[Tersoff (force field)] SiC in P42/mnm, -1% uniaxial strain along [100]: strain energy = 1.133 meV/atom, axial stress under uniaxial loading (tensile positive) = -3.430 GPa